Q: What does r²SCAN give for Cr<sub>2</sub>As<sub>3</sub> (space group C2/m, No. 12)?
A: The total magnetic moment per atom is 0.00 Bohr magnetons per atom.

Q: What does r2SCAN+rVV10 give for La<sub>4</sub>SiTe<sub>2</sub>S (space group P2/m, No. 10)?
A: The average interband ε₂ between 800 and 2500 nm is 7.7.

Task: estimate the r2SCAN shifted to the HSE06 gap result for Ag<sub>2</sub>KF<sub>4</sub> (space group C2/c, No. 15).
Answer: photon energy hν at the 10 per micron onset of direct absorption 1.73 eV and maximum theoretical PV efficiency for a 0.5-micrometer-thick absorber (direct absorption only) 24.3 %

Q: What does r²SCAN give for AgRhSc<sub>2</sub> (space group P4/mmm, No. 123)?
A: The bulk modulus K is 110 GPa.

Q: What does r2SCAN+U give for Fe<sub>2</sub>O<sub>9</sub>S<sub>2</sub> (space group C2/m, No. 12)?
A: The n-type DOS effective mass is 21 m_e, the N<sub>c</sub> at room temperature is 2.3e+21 per cm³, the gap to the next-higher conduction band in the same spin channel is 0.00 eV, the hole effective mass is 9.7 m_e, the DOS effective mass m*<sub>DOS</sub> (holes) is 11 m_e and the 300 K effective density of valence-band states N<sub>V</sub> is 9.7e+20 per cm³.

Task: estimate the r²SCAN result for GaIn<sub>6</sub>Mg<sub>2</sub> (space group C2/m, No. 12).
Answer: average Bader volume per Mg atom 8.3 Å³, average Bader volume per In atom 28.4 Å³ and average Bader volume per Ga atom 26.2 Å³

Q: What does r²SCAN give for Ba<sub>3</sub>SeO<sub>6</sub> (space group R-3, No. 148)?
A: The E<sub>f</sub> is -2.23 eV per atom.

Q: What does r²SCAN give for Al<sub>5</sub>IrRh<sub>4</sub> (space group P4/mmm, No. 123)?
A: The Fermi-level DOS including spin-orbit effects is 0.22 per eV per atom and the SOC-corrected cohesive energy is 5.67 eV per atom.

Q: What does r²SCAN give for TiRhLaO<sub>6</sub> (space group C2, No. 5)?
A: The 5d orbital population per La atom (occupied states) is 1.0, the normalized first moment of the occupied La 5d projected density of states about the VBM is -3.45 eV, the 4f orbital population per La atom (occupied states) is 0.2, the normalized first moment of the occupied La 4f projected density of states about the VBM is -2.45 eV, the 4d orbital population per Rh atom (occupied states) is 6.7 and the normalized first moment of the occupied Rh 4d projected density of states about the VBM is -4.10 eV.

Q: What does r²SCAN give for MgRaGe (space group P4/nmm, No. 129)?
A: The cell volume per atom is 30.5 A^3/atom.

Task: estimate the r2SCAN+rVV10 result for RbInBr6 (space group P1).
Answer: mean net atomic charge of Rb from Bader analysis 0.87 e, mean net atomic charge of In from Bader analysis 1.45 e and mean net atomic charge of Br from Bader analysis -0.39 e

Task: estimate the r²SCAN result for Ca2PdAu3Ga4 (space group P-4m2).
Answer: volume-normalized absorption cross section of a small nanosphere in water (400–700 nm) 28 μm²/μm³ and volume-normalized absorption cross section of a small nanosphere in water (700–1350 nm) 4.0 μm²/μm³

Q: What does r²SCAN give for Hf<sub>3</sub>ScN<sub>4</sub> (space group Pm-3m, No. 221)?
A: The absorptive part of the interband relative permittivity at 0.5 eV is 9.2, the absorptive part of the interband relative permittivity at 0.75 eV is 5.9, the absorptive part of the interband relative permittivity at 1 eV is 1.7, the absorptive part of the interband relative permittivity at 1.25 eV is 0.77, the absorptive part of the interband relative permittivity at 1.5 eV is 0.49 and the absorptive part of the interband relative permittivity at 2 eV is 0.32.

Q: What does r2SCAN+rVV10 give for Li2ThTe3 (space group C2/m)?
A: The computed E<sub>gap</sub> is 1.64 eV.

Q: What does r²SCAN give for CuIr<sub>9</sub>V<sub>2</sub> (space group P4/mmm, No. 123)?
A: The density of states at the Fermi level is 0.67 per eV per atom.

Q: What does r²SCAN give for GdBa<sub>2</sub>O<sub>4</sub> (space group I4/mmm, No. 139)?
A: The reflectivity at 450 nm is 4 %, the reflectivity at 550 nm is 31 %, the reflectivity at 633 nm is 29 % and the reflectivity at 650 nm is 29 %.

Q: What does r2SCAN+rVV10 give for BaGaN (space group Pmma)?
A: The bulk modulus K is 43 GPa.

Q: What does r2SCAN+rVV10 give for the 151Eu nuclear gamma resonance (NGR) spectrum of VEuCsS<sub>4</sub> (space group P2<sub>1</sub>/m, No. 11)?
A: The Eu Mössbauer isomer shift with respect to EuF<sub>3</sub> is -9.9 mm/s, the e²qQ for Eu is 10.52 mm/s, the electric field gradient V<sub>zz</sub> at Eu is 8.37 ×10²¹ V/m² and the asymmetry parameter of the electric field gradient at Eu is 0.71.

Q: What does r²SCAN give for CaAl2Ge2O8 (space group P-3)?
A: The 3p orbital population per Al atom (occupied states) is 0.7, the normalized first moment of the occupied Al 3p projected density of states about the VBM is -3.17 eV, the 4s orbital population per Ge atom (occupied states) is 0.5, the normalized first moment of the occupied Ge 4s projected density of states about the VBM is -7.07 eV, the 4p orbital population per Ge atom (occupied states) is 1.0 and the normalized first moment of the occupied Ge 4p projected density of states about the VBM is -3.96 eV.

Q: What does r²SCAN give for Pr<sub>7</sub>Li<sub>8</sub>Ge<sub>10</sub> (space group Cmmm, No. 65)?
A: The Re(ε) at 633 nm is 8.3 and the Im(ε) at 633 nm is 18.

Task: estimate the r²SCAN result for CoLaN (space group P4<sub>2</sub>/mmc, No. 131).
Answer: total magnetic moment per atom 0.00 Bohr magnetons per atom

Task: estimate the r²SCAN result for TaCu<sub>2</sub>LaBa<sub>2</sub>O<sub>8</sub> (space group P4/mmm, No. 123).
Answer: mean net atomic charge of Ba from Bader analysis 1.59 e, mean net atomic charge of La from Bader analysis 2.12 e, mean net atomic charge of Cu from Bader analysis 1.08 e, mean net atomic charge of Ta from Bader analysis 3.00 e and mean net atomic charge of O from Bader analysis -1.31 e

Q: What does r²SCAN give for AuS (space group C2/c, No. 15)?
A: The absorptive part of the interband relative permittivity at 3 eV is 8.4 and the absorptive part of the interband relative permittivity at 5 eV is 7.0.

Task: estimate the r²SCAN result for InTaSe2 (space group P-6m2).
Answer: mean net atomic charge of In from Bader analysis 0.30 e, mean net atomic charge of Ta from Bader analysis 1.53 e and mean net atomic charge of Se from Bader analysis -0.92 e